Computed values

Compound & System & Method & Remark & Smallest-magnitude principal value of the ²⁷Al hyperfine tensor [MHz] & Intermediate-magnitude principal value of the ²⁷Al hyperfine tensor [MHz] & Aluminum-27 A-tensor principal value with the largest magnitude [MHz] \\
\hline
wurtzite AlN & B dopant on an Al site adjacent to a B dopant on an Al site, charge -1, spin 1/2, about C1 symmetry, nucleus: Al with 4 N at 1.89 to 1.92 Å, 3.1 Å from the atom with the most spin & HSE06 & this charge is never the stable one; the isotropic part lacks core polarization & 22.7 & 23.3 & 27.8 \\